According to r²SCAN+U+rVV10, Cs2CoCl4 (caesium tetrachlorocobaltate) (space group Pnma) has an electron effective mass m* of 28.00 m_0.
At the r²SCAN+U+rVV10 level, Na2PbVCl8 (space group P2/m) shows an electron effective mass m* of 0.60 m_0.
At the r²SCAN+rVV10 level, YSBr (space group Pmmn) shows an electron effective mass m* of 0.93 m_0.
At the r²SCAN+rVV10 level, C22H14Br2N2 (space group Pnc2) shows an electron effective mass m* of 13.00 m_0.